First-principles data

PW91 gives a free-standing 2D crystal of Sn2Ge2Se7O a density of states within about 0.4 eV of the Fermi energy of 0.187 states/eV per atom.
SevenNet-l3i5+D3(BJ) (machine-learned potential) predicts that GaAl4As2P3 [P1] has an E_f of -0.5 eV per atom.